DFT results

Within DFT-r2SCAN, BeNi3Ti2 [P6_3/mmc] is found to have a net magnetic moment μ of 0.27 μB per atom.
SrSnSb2 [R-3m] was studied in r2SCAN+rVV10, where its net magnetic moment μ equals 0.00 μB per atom.
Within DFT-r2SCAN, Zn2Si2SbAs3 [C2] is found to have a net magnetic moment μ of 0.00 μB per atom.
Within DFT-r2SCAN, FLiO3S [C2/m] is found to have a net magnetic moment μ of 0.00 μB per atom.
α-domeykite (AsCu3) was studied in DFT-PBEsol, where its net magnetic moment μ equals 0.00 μB per atom.
As5La6Se [C2/m] was studied in DFT-r2SCAN, where its net magnetic moment μ equals 0.00 μB per atom.
Hg5Se4S [P3m1] was studied in r2SCAN+rVV10, where its net magnetic moment μ equals 0.00 μB per atom.
In31PdS32 [Cm] was studied in DFT-r2SCAN (remark: the magnetic order is undecided), where its net magnetic moment μ equals 0.02 μB per atom.
Within r2SCAN+rVV10, Pa2S6V [C2/m] is found to have a net magnetic moment μ of 0.00 μB per atom.
CuBe2GaTe4 [I-42m] was studied in HSEsol, where its net magnetic moment μ equals 0.00 μB per atom.
Within r2SCAN+U, O4RuZn [P2/c] is found to have a net magnetic moment μ of 0.00 μB per atom.
CoPd2Pt2 [I4/mmm] was studied in DFT-r2SCAN, where its net magnetic moment μ equals 0.67 μB per atom.
Within DFT-r2SCAN, Y2PdGa [Pmma] (remark: the magnetic order is undecided) is found to have a net magnetic moment μ of 0.06 μB per atom.
Ca7GeO48Te8Ti8 [P312] was studied in HSEsol, where its net magnetic moment μ equals 0.00 μB per atom.
Within rev-vdW-DF2, Te5Zr [Cmcm] is found to have a net magnetic moment μ of 0.00 μB per atom.
Within r2SCAN+D4, AsHf2Te2 [R-3m] is found to have a net magnetic moment μ of 0.00 μB per atom.
Ga4PbSb2Te [I-42m] was studied in HSE06+D3, where its net magnetic moment μ equals 0.00 μB per atom.
Within r2SCAN+rVV10, Co2TaTe2 [Pnma] is found to have a net magnetic moment μ of 0.00 μB per atom.
Si2Se [Pmmn] was studied in optB86b-vdW, where its net magnetic moment μ equals 0.00 μB per atom.
C6N16 [P6_3/m] was studied in r2SCAN+rVV10, where its net magnetic moment μ equals 0.00 μB per atom.
Within DFT-HSE06, K3GaS3 [P21/c] is found to have a net magnetic moment μ of 0.00 μB per atom.
Sc3AlC2 [P63/mmc] was studied in DFT-r2SCAN (remark: the magnetic order is undecided), where its net magnetic moment μ equals 0.17 μB per atom.
Within r2SCAN+rVV10, AgNiTi4 [P4/mmm] (remark: the magnetic order is undecided) is found to have a net magnetic moment μ of 0.00 μB per atom.
Within r2SCAN+rVV10, HfS4Sr2 [Pbca] is found to have a net magnetic moment μ of 0.00 μB per atom.
Within r2SCAN+rVV10, In3SbTe3 [Cm] is found to have a net magnetic moment μ of 0.00 μB per atom.
Within r2SCANh, Ba15O40SnTe8 [P1] is found to have a net magnetic moment μ of 0.00 μB per atom.
SrLaH5 [I41md] was studied in DFT-r2SCAN, where its net magnetic moment μ equals 0.00 μB per atom.
CaIn4Pd [Cmcm] was studied in DFT-r2SCAN, where its net magnetic moment μ equals 0.00 μB per atom.
Within r2SCAN+rVV10, Cs2SbF5 [Cmcm] is found to have a net magnetic moment μ of 0.00 μB per atom.
SrMg11Cu [C2/m] was studied in DFT-r2SCAN, where its net magnetic moment μ equals 0.00 μB per atom.
Within DFT-r2SCAN, As4BeCdSi2 [I-4] is found to have a net magnetic moment μ of 0.00 μB per atom.
LaN48Ta24Y7 [Cm] was studied in r2SCANh, where its net magnetic moment μ equals 0.00 μB per atom.